First-principles data

The reaction H(g) → H(surface) on Ge(110):H (one H atop each top-layer Ge atom) at an added H coverage of 8.8 per nm² (A = 1.36 nm² per surface cell) was studied in HSE06//r2SCAN+rVV10 (remark: r2SCAN+rVV10 missed its lab check on metals; a rebuilt layer, which a real surface needn't reach), where its cumulative average reaction energy up to this coverage, starting from zero equals -2.08 eV.